Calculated properties

formula; space group; case; functional; remark; magnetic moment [μB per atom]
rhombohedral TiAlCl6 (titanium aluminum chloride); R-3; -; r2SCAN; -; 0.12
ZrCo4P2; P42/mnm; -; BEEF-vdW; -; 0.23
CrAl3 intermetallic; -; (0001)-cut slab, ca. 9 Å thick, outermost aluminum exchanged for gallium; r2SCAN; -; 0.79
tetragonal Mg2Sc2Co intermetallic; I4/mmm; -; r2SCAN; -; 0.22
scheelite-type AsO4Pr; -; -; HISS; -; 0.33
NiAgSe3 (nickel silver selenide); -; (010)-cut slab, approximately 12 Å thick, indexed in the ordered unit cell, with S on the outermost Se sites; HSE06; -; 0.20
hexagonal Ge2Mn6P(10-10) slab; P-62m; film 21.9 angstroms in thickness; HSEsol; -; 2.23
orthorhombic MnMoO6Te; P21212; -; rVV10; not the ground state; 0.56